- La2 O2 Zn1 (space group I4/mmm): vdW-DF-cx bulk modulus 65 GPa
- ScRhPtPd (space group Pmmm): GGA-PBEsol bulk modulus 202 GPa
- Al4 Cu1 Ir1 (space group R-3m): HSE06 hybrid DFT bulk modulus 111 GPa
- Na2Ga2OSe3 (space group C2): GGA-PBEsol bulk modulus 35 GPa